First-principles data

1. YRh3Si7 in R-3c, No. 167: r2SCAN real dielectric function ε_1(633 nm) 16, imaginary part of the dielectric function at 633 nm 18
2. SnSbSe2 in P21/m: r²SCAN+rVV10 E_form -0.27 eV/atom
3. Sc10Ge4N3 in I4/mmm, No. 139: r2SCAN wavelength of the dip in reflectivity 670 nm, reflectance at the local minimum of the reflection spectrum 32 %
4. C19H17N3 in P-1: r²SCAN+rVV10 Bader volume averaged over C sites 10.7 Å3, Bader volume averaged over H sites 6.5 Å3, Bader volume averaged over N sites 12.8 Å3
5. Ir2GaAl3 in Pmc21: r2SCAN real dielectric function ε_1(633 nm) 8.9, imaginary part of the dielectric function at 633 nm 11
6. Rh2PdB2 in Cc, No. 9: r2SCAN cell volume per atom 11.3 Å3/atom
7. Zr2MoB6 in P6/mmm, No. 191: r2SCAN principal component of the electric field gradient at the zirconium site 3.86 ×10²¹ V/m², EFG asymmetry parameter η at the Zr site 0.00, absolute value of the nuclear quadrupole coupling constant of zirconium 16.4 MHz, highest Zr NQR frequency 4.92 MHz, principal component of the electric field gradient at the molybdenum site 2.05 ×10²¹ V/m², EFG asymmetry parameter η at the Mo site 0.00
8. AgIn4GaSe8 in P-42m, No. 111: r²SCAN+rVV10 shifted to the HSE06 gap n(0) 2.65, high-frequency dielectric constant ε_∞ 7.01, real refractive index (589 nm) 2.89, Δn(λ → ∞) 0.046, refractive-index anisotropy at 589 nm 0.165, energy at which direct absorption first reaches 1 per micrometre 1.44 eV
9. LiAuF5 in P-1, No. 2: r²SCAN shifted to the HSE06 gap n(0) 1.69, high-frequency dielectric constant ε_∞ 2.86, real refractive index (589 nm) 1.74, Δn(λ → ∞) 0.053, refractive-index anisotropy at 589 nm 0.053, Abbe number 20
10. RaCo3V2O8(OH)2 in R-3m, No. 166: r²SCAN+U nearest-neighbour bond length d(O–H) 0.99 Å, nearest-neighbour bond length d(V–O) 1.67 Å, nearest-neighbour bond length d(Co–O) 1.98 Å, nearest-neighbour bond length d(Ra–O) 2.89 Å
11. C13H14N2O2S in P21: r²SCAN+rVV10 average QTAIM charge of C 0.05 e, average QTAIM charge of H 0.08 e, average QTAIM charge of O -1.38 e, average QTAIM charge of N -0.85 e, average QTAIM charge of S 2.60 e
12. Tl2CaP4O12 in I-4, No. 82: r2SCAN E_form -2.34 eV/atom